Computed values

With r2SCAN+rVV10, we obtain for the clean Co(0001) surface after uptake of 19.0 H atoms/nm² (A = 0.63 nm² per surface cell) (remark: from a provisional projection) a baseline mean ICOHP per surviving Co–Co back bond, prior to modification, surface Co that goes on to bond 3 added H of -1.26 eV and a mean ICOHP per intact Co–Co back bond in the modified surface, surface Co carrying 3 added H of -1.00 eV.